Formula	Space group	Theory	Remark	Result
Hf₃ZrBN₃	R3m	r²SCAN	-	bulk modulus B 242 GPa
Ca₃GaN₃	P6₃/m	r²SCAN	without LO-TO splitting	highest optical phonon frequency at Γ 632 1/cm
Zn₂SiSe₄	I4̄2m	HSE06	-	enthalpy of formation -0.71 eV atom⁻¹
Ti₃W₂	P4₂/mnm	r2SCAN+rVV10	-	spectral bandwidth of optical hyperbolicity 0.00 eV; C* value in CIELAB colour space 3; CIELAB L* 81; CIELAB a* 3; b* value 2; smallest principal plasma frequency ħω_p 1.76 eV
pseudowollastonite-type strontium metasilicate	-	PBE0	-	computed bandgap 7.16 eV
Zr₁₀Pb₃Sn₃	P6̄2m	r²SCAN	-	total magnetic moment per atom 0.00 Bohr magnetons per atom
Rh4In3Ga	P4/mmm	G0W0@r2SCAN	-	G0W0 quasiparticle lifetime of electrons 2 eV above the Fermi level 7.9 fs; single-shot GW inelastic MFP of excited electrons at 2 eV 7.3 nm; single-shot GW inelastic MFP of excited electrons at 5 eV 2.85 nm; τh at 2 eV (G₀W₀) 6.1 fs; hole λ_inel (2 eV, G₀W₀) 1.5 nm
BaIn₂P₂	P2₁/m	HSE06	-	computed direct band gap 0.92 eV; theoretical density 5.17 g cm⁻³; formation energy ΔEcp relative to the most competing phases -18 meV atom⁻¹